Calculated properties

CoSe (R3m) / DFT-PBEsol / net moment 0.00 μB/atom
TcSn2La12SrO24 (R3, rhombohedral) / DFT-r2SCAN (remark: the magnetic order is undecided) / net moment 0.07 μB/atom
Ba2MgSe3 (Pnma) / r²SCAN+rVV10 / net moment 0.00 μB/atom
Ni2TaTe2 (Pnma, orthorhombic) / r²SCAN+rVV10 / net moment 0.00 μB/atom
MnO (I-4m2) / DFT-r2SCAN / net moment 0.00 μB/atom
GeSiHCl (P3m1, trigonal) / DFT-r2SCAN / net moment 0.00 μB/atom
ordered Hf0.25Zr0.75IF3 (C2/m, monoclinic) / DFT-r2SCAN / net moment 0.00 μB/atom
Cs4PtSn9 (Cmme) / r²SCAN+rVV10 / net moment 0.00 μB/atom
CsRbSn2I6 (P21/m) / r²SCAN+rVV10 / net moment 0.00 μB/atom
Ca9In3O2 (C2/m) / DFT-r2SCAN / net moment 0.03 μB/atom
Pd3Pb3Bi4 (Cmcm) / DFT-r2SCAN / net moment 0.00 μB/atom
Li2CO3·H2O (C2/c, monoclinic) / HSE06+D3 / net moment 0.00 μB/atom
NbKCs2F6 (I4/mmm, tetragonal) / DFT-r2SCAN (remark: the magnetic order is undecided) / net moment 0.20 μB/atom
LiGaTe2 (Pna21) / r²SCAN+rVV10 / net moment 0.00 μB/atom
BiSeI (P-3m1, trigonal) / rev-vdW-DF2 / net moment 0.00 μB/atom
Ir8NiBa7F48 (P1, triclinic) / DFT-r2SCAN (remark: the magnetic order is undecided) / net moment 0.16 μB/atom
Ga2CrB3O9 (C2/c, monoclinic) / DFT-HSE06 (remark: the magnetic order is undecided) / net moment 0.20 μB/atom
CaAuBF10 (R-3, rhombohedral) / r²SCAN+rVV10 / net moment 0.00 μB/atom
Ru4Nd3Ge13 (Pm-3n, cubic) / DFT-r2SCAN (remark: 4f moments left out) / net moment 0.00 μB/atom
cherepanovite (RhAs) / DFT-r2SCAN / net moment 0.00 μB/atom
pyrite-type ZnSe2 (Pa-3) / r²SCAN+rVV10 / net moment 0.00 μB/atom
La4NaKGe2Te3 (P3m1, trigonal) / DFT-r2SCAN / net moment 0.00 μB/atom
Li2MgSiTe2Se2 (C2) / r²SCAN+rVV10 / net moment 0.00 μB/atom
Ta2BaSe4 (Pbcn, orthorhombic) / r²SCAN+rVV10 / net moment 0.00 μB/atom
ordered BaSn0.5Ge0.5O3 (Fm-3m, cubic) / DFT-r2SCAN / net moment 0.00 μB/atom
Ir8Si (Cmmm, orthorhombic) / DFT-r2SCAN / net moment 0.00 μB/atom
KNa2CuAgAuAs2 (P-1) / DFT-r2SCAN / net moment 0.00 μB/atom
Co11TiBa3As36 (P-3, trigonal) / DFT-r2SCAN (remark: the magnetic order is undecided) / net moment 0.12 μB/atom
Cd2Rh5SiB2 (P4/mbm, tetragonal) / DFT-r2SCAN / net moment 0.00 μB/atom
CoAl3 (Pnma) / DFT-r2SCAN / net moment 0.00 μB/atom
Ta2ZnO6 (Pbcn, orthorhombic) / DFT-r2SCAN / net moment 0.00 μB/atom
La11Cr4ThN20 (Cm) / DFT-r2SCAN / net moment 0.00 μB/atom